DFT results

Calculations on a (110)-oriented CsKPdH2 surface (space group I4mm, #107) (12.0 Å film) with DFT (LDA) yield a conduction band minimum below the vacuum level of 2.08 eV.